{"formula": "gas-phase reaction SnF4(py) → SnF4 + pyridine", "case": "py: pyridine", "xc": "PBE0-D3(BJ)", "Sn-L bond length in the reactant (L = leaving ligand, bound through N) [Å]": 2.247, "total Mayer-Wiberg bond order to the leaving ligand": 0.41, "relaxed force constant of the dissociating bond [N/m]": 116, "q_Bader(leaving ligand) in the reactant [e]": 0.19, "ΔE_elec for dissociation into unrelaxed fragments [kJ/mol]": 184}
{"formula": "gas-phase reaction Sn(NEtMe)4 → Sn(NEtMe)3 + NEtMe", "xc": "PBE0-D3(BJ)", "Sn-L bond length in the reactant (L = leaving ligand, bound through N) [Å]": 2.042, "total Mayer-Wiberg bond order to the leaving ligand": 0.75, "relaxed force constant of the dissociating bond [N/m]": 233, "q_Bader(leaving ligand) in the reactant [e]": -0.53, "ΔE_elec for dissociation into unrelaxed fragments [kJ/mol]": 250}
{"formula": "gas-phase reaction SnH3(NEt2) → SnH3 + NEt2", "xc": "PBE0-D3(BJ)", "Sn-L bond length in the reactant (L = leaving ligand, bound through N) [Å]": 2.038, "total Mayer-Wiberg bond order to the leaving ligand": 0.82, "relaxed force constant of the dissociating bond [N/m]": 257, "q_Bader(leaving ligand) in the reactant [e]": -0.53, "ΔE_elec for dissociation into unrelaxed fragments [kJ/mol]": 258}
{"formula": "gas-phase reaction SnCl4(NMe3) → SnCl4 + NMe3", "xc": "PBE0-D3(BJ)", "Sn-L bond length in the reactant (L = leaving ligand, bound through N) [Å]": 2.401, "total Mayer-Wiberg bond order to the leaving ligand": 0.35, "relaxed force constant of the dissociating bond [N/m]": 62, "q_Bader(leaving ligand) in the reactant [e]": 0.16, "ΔE_elec for dissociation into unrelaxed fragments [kJ/mol]": 155}
{"formula": "gas-phase reaction SnMe3(NHiPr) → SnMe3 + NHiPr", "xc": "PBE0-D3(BJ)", "Sn-L bond length in the reactant (L = leaving ligand, bound through N) [Å]": 2.046, "total Mayer-Wiberg bond order to the leaving ligand": 0.81, "relaxed force constant of the dissociating bond [N/m]": 249, "q_Bader(leaving ligand) in the reactant [e]": -0.57, "ΔE_elec for dissociation into unrelaxed fragments [kJ/mol]": 303}
{"formula": "gas-phase reaction SnH3(NEtMe) → SnH3 + NEtMe", "xc": "PBE0-D3(BJ)", "Sn-L bond length in the reactant (L = leaving ligand, bound through N) [Å]": 2.040, "total Mayer-Wiberg bond order to the leaving ligand": 0.82, "relaxed force constant of the dissociating bond [N/m]": 255, "q_Bader(leaving ligand) in the reactant [e]": -0.53, "ΔE_elec for dissociation into unrelaxed fragments [kJ/mol]": 252}
{"formula": "gas-phase reaction SnCl4(NCMe) → SnCl4 + MeCN", "case": "NCMe: acetonitrile", "xc": "PBE0-D3(BJ)", "Sn-L bond length in the reactant (L = leaving ligand, bound through N) [Å]": 2.517, "total Mayer-Wiberg bond order to the leaving ligand": 0.21, "relaxed force constant of the dissociating bond [N/m]": 17, "q_Bader(leaving ligand) in the reactant [e]": 0.05, "ΔE_elec for dissociation into unrelaxed fragments [kJ/mol]": 56}